First-principles data

| compound | system | functional | remark | log10 of the net rate per site in s⁻¹, ignoring competing reactions (150 °C) |
|---|---|---|---|---|
| amorphous HfO2 with 6.7 OH per nm² | reaction O-H* + Hf(NMe2)4 → O-Hf(NMe2)3* + HNMe2 (Hf(NMe2)4 = tetrakis(dimethylamido)hafnium) at a full inhibitor layer of 1,2,4-triazole (bound by triazole + OH* → C2H2N3* + H2O; 4.2 per nm²), less one molecule per cell,, 1.19 nm² cell, gas at 10 Pa | transition-state theory on rev-vdW-DF2//r²SCAN+rVV10 | not checked against measurements; one patch of a glass that a learned potential made; the top may be a constrained point on the way into the layer; with estimated vibrations | -4.7 |